Simulation summary

## ordered Mg$_{0.75}$Zn$_{0.25}$O (Cmmm)
PBE0 results
calculated minimum direct band gap: 5.757 eV

## BaAl$_{2}$HfO$_{6}$ (R32), at 3 gigapascals
GGA-PBE results
reciprocal of the direction-averaged inverse hole effective mass: 1.076 m_0